PBEsol gives Cl6CsK2Tb (R3) a ρ of 2.88 g/cm^3.

phonons alone in r²SCAN, at 300 K predicts that HSiY (Cmcm) has a 300 K mean free path of conduction electrons of 18.2 nm.